DFT results

monoclinic Cs<sub>2</sub>RbPb<sub>4</sub>CuF<sub>12</sub> (20-1) (C2/m, No. 12) / DFT (r2SCAN) (remark: about 0.4 eV less on a face of like energy; a learned potential puts a cut that couldn't be used 0.18 J/m² lower) / semilocal ionisation potential IP = E<sub>vac</sub> − E<sub>V</sub> 4.85 eV / EA (semi-local DFT) 1.96 eV
PrCs2Te2I (P-3m1, #164), (01-12) surface, against: GaAs / r²SCAN+rVV10 (remark: 4f levels left out) / semilocal ionisation potential IP = E<sub>vac</sub> − E<sub>V</sub> 4.54 eV / EA (semi-local DFT) 2.70 eV
KSc3Ta2W2O16 (P2/c), (010) surface / DFT (r2SCAN) / semilocal ionisation potential IP = E<sub>vac</sub> − E<sub>V</sub> 7.24 eV / EA (semi-local DFT) 3.40 eV
trigonal BiGaS<sub>3</sub> (0001) (P-3m1, No. 164) / r²SCAN+rVV10 (remark: about 1.1 eV more on a face of like energy) / semilocal ionisation potential IP = E<sub>vac</sub> − E<sub>V</sub> 5.21 eV / EA (semi-local DFT) 4.60 eV
layered trirutile LiNbMoO<sub>6</sub> (110) / r²SCAN+rVV10 / semilocal ionisation potential IP = E<sub>vac</sub> − E<sub>V</sub> 7.60 eV / EA (semi-local DFT) 5.14 eV
triclinic Pt<sub>4</sub>Br<sub>5</sub>F<sub>11</sub> (100) (P1, No. 1) / r²SCAN+rVV10 (remark: from the mean of two unlike faces) / semilocal ionisation potential IP = E<sub>vac</sub> − E<sub>V</sub> 7.84 eV / EA (semi-local DFT) 6.48 eV
orthorhombic Cd(OH)F (010) (Pnma, No. 62) / r²SCAN+rVV10 / semilocal ionisation potential IP = E<sub>vac</sub> − E<sub>V</sub> 6.93 eV / EA (semi-local DFT) 4.44 eV
Ca2ScTaO6 (R3), (10-10) surface, against: GaAs / DFT (r2SCAN) (remark: a learned potential puts a cut that couldn't be used 0.14 J/m² lower) / semilocal ionisation potential IP = E<sub>vac</sub> − E<sub>V</sub> 6.30 eV / EA (semi-local DFT) 1.71 eV
triclinic Cs<sub>2</sub>Pb<sub>2</sub>O<sub>3</sub> (110) (P-1, No. 2) / DFT (r2SCAN) (remark: about 0.6 eV more on a face of like energy) / semilocal ionisation potential IP = E<sub>vac</sub> − E<sub>V</sub> 3.45 eV / EA (semi-local DFT) 0.69 eV
monoclinic PdHfF<sub>8</sub> (100) (C2/c, No. 15) / r²SCAN+rVV10 / semilocal ionisation potential IP = E<sub>vac</sub> − E<sub>V</sub> 10.16 eV / EA (semi-local DFT) 8.12 eV
CuCrO4 (P21/m), (001) surface / r²SCAN+rVV10 / semilocal ionisation potential IP = E<sub>vac</sub> − E<sub>V</sub> 8.23 eV / EA (semi-local DFT) 7.43 eV
Sn(SO4)(SeO4) (P-3), (0001) surface / r²SCAN+rVV10 / semilocal ionisation potential IP = E<sub>vac</sub> − E<sub>V</sub> 9.85 eV / EA (semi-local DFT) 6.58 eV
hexagonal LiLa<sub>3</sub>SiS<sub>7</sub> (10-10) (P6<sub>3</sub>, No. 173), against: water / r²SCAN+rVV10 (remark: about 1.1 eV less on a face of like energy) / semilocal ionisation potential IP = E<sub>vac</sub> − E<sub>V</sub> 5.92 eV / EA (semi-local DFT) 3.69 eV
SrCa2WO6 (R3), (11-20) surface, atoms: as cut, against: GaN / DFT (r2SCAN) / semilocal ionisation potential IP = E<sub>vac</sub> − E<sub>V</sub> 8.41 eV / EA (semi-local DFT) 4.49 eV / semilocal CBO vs. GaN -0.88 eV / VBO for holes coming from GaN (non-hybrid DFT) 2.44 eV / minimum band offset relative to GaN (semilocal DFT) -0.88 eV
cubic Cs<sub>3</sub>TeF (110) (Pm-3m, No. 221) / r²SCAN+rVV10 / semilocal ionisation potential IP = E<sub>vac</sub> − E<sub>V</sub> 2.27 eV / EA (semi-local DFT) -0.47 eV
monoclinic BeAs<sub>2</sub>O<sub>6</sub> (110) (C2/c, No. 15), against: GaAs / r²SCAN+rVV10 / semilocal ionisation potential IP = E<sub>vac</sub> − E<sub>V</sub> 9.81 eV / EA (semi-local DFT) 5.98 eV
rhombohedral NiMoO<sub>4</sub> (0001) (R-3, No. 148) / r²SCAN+U+rVV10 / semilocal ionisation potential IP = E<sub>vac</sub> − E<sub>V</sub> 8.85 eV / EA (semi-local DFT) 5.65 eV
BiMoO4Cl (Pca21), (010) surface / r²SCAN+rVV10 / semilocal ionisation potential IP = E<sub>vac</sub> − E<sub>V</sub> 8.28 eV / EA (semi-local DFT) 5.85 eV
monoclinic BaSrAsF (102) (P2<sub>1</sub>/c, No. 14) / r²SCAN+rVV10 (remark: about 0.5 eV less on a face of like energy) / semilocal ionisation potential IP = E<sub>vac</sub> − E<sub>V</sub> 3.14 eV / EA (semi-local DFT) 1.21 eV
orthorhombic Sn<sub>2</sub>GeS<sub>3</sub> (100) (Pnma, No. 62), against: TiO2 / r²SCAN+rVV10 / semilocal ionisation potential IP = E<sub>vac</sub> − E<sub>V</sub> 4.66 eV / EA (semi-local DFT) 3.64 eV
monoclinic NbO<sub>2</sub>(NO<sub>3</sub>) (C2/c, No. 15), (010) face / r²SCAN+rVV10 / semilocal ionisation potential IP = E<sub>vac</sub> − E<sub>V</sub> 8.54 eV / EA (semi-local DFT) 6.61 eV
monoclinic LaTaO<sub>4</sub> (010) (C2/c, No. 15), against: SiC / DFT (r2SCAN) / semilocal ionisation potential IP = E<sub>vac</sub> − E<sub>V</sub> 7.17 eV / EA (semi-local DFT) 2.57 eV
Cs3SbSe4 (Pnma), (010) surface / r²SCAN+rVV10 / semilocal ionisation potential IP = E<sub>vac</sub> − E<sub>V</sub> 4.19 eV / EA (semi-local DFT) 2.15 eV
monoclinic BaSr<sub>2</sub>As<sub>2</sub>S<sub>6</sub> (010) (Cc, No. 9), against: CdTe / r²SCAN+rVV10 / semilocal ionisation potential IP = E<sub>vac</sub> − E<sub>V</sub> 5.43 eV / EA (semi-local DFT) 3.02 eV